1. Hf$_{2}$MoCo$_{6}$Al$_{3}$ (P4/mmm): PBEsol mass per unit volume 9.469 g cm⁻³, mean nearest-neighbour (NN) spacing 2.547 Å, a-axis lattice constant 2.984 Å, cell length c 17.48 Å, avg. NN distance at the Hf site (8 neighbors) 2.617 Å
2. Zr$_{2}$IClBr$_{4}$ (Cm), Cm order with 67% unlike pairs: HSE06+D3 mass per unit volume 4.005 g cm⁻³, mean nearest-neighbour (NN) spacing 2.666 Å, a-axis lattice constant 14.69 Å, unit cell dimension b 12.05 Å, cell length c 9.496 Å, lattice angle β of the conventional cell 100.5 deg
3. Sn$_{4}$Se$_{5}$S$_{3}$ (Pm): r2SCAN+D3(BJ) mass per unit volume 5.294 g cm⁻³, mean nearest-neighbour (NN) spacing 2.631 Å, a-axis lattice constant 6.511 Å, unit cell dimension b 3.766 Å, cell length c 12.53 Å, lattice angle β of the conventional cell 99.61 deg
4. BaMoCl$_{6}$ (R-3): PBEsol mass per unit volume 3.352 g cm⁻³, mean nearest-neighbour (NN) spacing 2.455 Å, a-axis lattice constant 6.518 Å, cell length c 18.02 Å, Cl-site bond distance averaged over the first neighbor shell 2.365 Å
5. Mg2Zn4SeTe5 (P3m1): PBEsol mass per unit volume 4.980 g cm⁻³, mean nearest-neighbour (NN) spacing 2.613 Å, a-axis lattice constant 4.303 Å, avg. NN distance at the Mg site (4 neighbors) 2.737 Å
6. TiO$_{2}$ (P6$_{2}$22): HSE06 mass per unit volume 2.264 g cm⁻³, mean nearest-neighbour (NN) spacing 1.801 Å, a-axis lattice constant 5.695 Å, cell length c 6.257 Å, avg. NN distance at the Ti site (4 neighbors) 1.801 Å; vs experiment: TiO2 (rutile, P42/mnm): density = 4.25 g/cm³ (from X-ray cell)
7. Ni3P-type Ta$_{3}$Ge: r2SCAN mass per unit volume 14.79 g cm⁻³, mean nearest-neighbour (NN) spacing 2.623 Å, a-axis lattice constant 10.35 Å, cell length c 5.158 Å, avg. NN distance at the Ge site (9 neighbors) 2.692 Å; vs experiment: density = 14.83 g/cm³ (Fe3P type, X-ray density, X-ray powder diffraction), a = 10.342, c = 5.153 Å (Fe3P type, X-ray powder diffraction)
8. InNaS (R-3m): r2SCAN mass per unit volume 3.413 g cm⁻³, mean nearest-neighbour (NN) spacing 2.594 Å, a-axis lattice constant 6.548 Å, cell length c 26.71 Å, avg. NN distance at the Na site (2 neighbors) 2.532 Å
9. Bi$_{2}$SnGeSb$_{2}$Te$_{8}$ (Pm): r2SCAN+rVV10 mass per unit volume 6.808 g cm⁻³, mean nearest-neighbour (NN) spacing 3.021 Å, a-axis lattice constant 7.537 Å, unit cell dimension b 4.342 Å, cell length c 14.18 Å, lattice angle β of the conventional cell 100.1 deg
10. C$_{8}$H$_{4}$I$_{2}$O$_{2}$ (C2/c): r2SCAN+D3(BJ) mass per unit volume 2.729 g cm⁻³, mean nearest-neighbour (NN) spacing 1.307 Å, a-axis lattice constant 17.91 Å, unit cell dimension b 4.156 Å, cell length c 13.88 Å, lattice angle β of the conventional cell 114.6 deg
11. Ba$_{2}$OSe (P4/nmm): HSE06 mass per unit volume 5.209 g cm⁻³, a-axis lattice constant 4.922 Å, Ba-site bond distance averaged over the first neighbor shell 2.583 Å
12. ZrTiCo$_{2}$ (P4/mmm), P4/mmm order with 67% unlike pairs: r2SCAN mass per unit volume 7.135 g cm⁻³, mean nearest-neighbour (NN) spacing 2.663 Å, a-axis lattice constant 6.203 Å, cell length c 6.218 Å
13. TmZnIn (P63/mmc): PBEsol mass per unit volume 8.838 g cm⁻³, mean nearest-neighbour (NN) spacing 2.867 Å, a-axis lattice constant 4.671 Å, cell length c 6.944 Å, avg. NN distance at the In site (3 neighbors) 2.697 Å
14. PbCuAsS$_{4}$ (C2): r2SCAN mass per unit volume 4.712 g cm⁻³, mean nearest-neighbour (NN) spacing 2.315 Å, a-axis lattice constant 9.086 Å, unit cell dimension b 23.34 Å, cell length c 6.411 Å, lattice angle β of the conventional cell 132.5 deg
15. Y$_{2}$Sb$_{2}$Te$_{3}$ (R-3m): r2SCAN+rVV10 mass per unit volume 5.753 g cm⁻³, mean nearest-neighbour (NN) spacing 3.014 Å, a-axis lattice constant 4.034 Å, cell length c 49.40 Å, avg. NN distance at the Y site (3 neighbors) 2.967 Å
16. PbSi2Ge3 (C222): r2SCAN mass per unit volume 5.502 g cm⁻³, mean nearest-neighbour (NN) spacing 2.465 Å, a-axis lattice constant 5.769 Å, unit cell dimension b 17.33 Å, cell length c 5.812 Å
17. Zr$_{2}$HgAl (Amm2): r2SCAN mass per unit volume 8.182 g cm⁻³, mean nearest-neighbour (NN) spacing 2.799 Å, a-axis lattice constant 4.285 Å, unit cell dimension b 3.423 Å, cell length c 11.35 Å, smallest separation between any mercury atom and another atom 2.684 Å
18. Sn$_{2}$PtTe$_{6}$ (P-3m1): r2SCAN+rVV10 mass per unit volume 7.436 g cm⁻³, mean nearest-neighbour (NN) spacing 2.876 Å, a-axis lattice constant 4.117 Å, avg. NN distance at the Te site (3 neighbors) 2.879 Å
19. Fr$_{2}$KI$_{3}$ (P-3m1), P3m1 order with 33% unlike pairs: HSE06 mass per unit volume 4.223 g cm⁻³, mean nearest-neighbour (NN) spacing 3.801 Å, a-axis lattice constant 5.404 Å, cell length c 26.93 Å
20. InB3N3Sb (P3m1): rev-vdW-DF2 mass per unit volume 6.110 g cm⁻³, mean nearest-neighbour (NN) spacing 1.809 Å, a-axis lattice constant 2.747 Å, cell length c 12.94 Å, B-site bond distance averaged over the first neighbor shell 1.647 Å
21. LaGa$_{2}$Si$_{2}$ (P-3m1): r2SCAN mass per unit volume 5.104 g cm⁻³, a-axis lattice constant 4.298 Å, cell length c 6.804 Å
22. TiNb$_{2}$Pb (P4$_{2}$/mmc): r2SCAN mass per unit volume 9.623 g cm⁻³, mean nearest-neighbour (NN) spacing 2.742 Å, a-axis lattice constant 5.324 Å, cell length c 5.367 Å, avg. NN distance at the Pb site (12 neighbors) 2.984 Å
23. Cu8Pb (I4/mmm): r2SCAN mass per unit volume 10.10 g cm⁻³, mean nearest-neighbour (NN) spacing 2.491 Å, a-axis lattice constant 7.900 Å, cell length c 3.771 Å, avg. NN distance at the Pb site (12 neighbors) 2.738 Å
24. GaAlSbAs (Pmm2): r2SCAN mass per unit volume 4.695 g cm⁻³, mean nearest-neighbour (NN) spacing 2.530 Å, a-axis lattice constant 4.183 Å, unit cell dimension b 4.189 Å, cell length c 5.922 Å, avg. NN distance at the Al site (4 neighbors) 2.565 Å